Calculated properties

Compound  Symmetry  Theory  Result
rhombohedral CsIrS2  No. 166  r2SCAN meta-GGA  volume per atom 23 Å³/atom
Au2Tl2I3Br5  P1  HISS+SOC  computed band gap 1.3 eV